{"formula": "CaCoPdGe2", "sg": "#119", "xc": "rVV10", "density of states within about 0.4 eV of the Fermi level [states/eV per atom]": 0.604, "spin polarisation near the Fermi level [%]": -0.61, "largest spin moment on one atom [μB]": 0.786}